Simulation summary

r2SCAN gives CaPbSn$_2$Te$_2$S$_2$ in Imma (remark: doubtful: the gap is so narrow that the bands may be inverted) an electron effective mass m* of 0.17 m₀.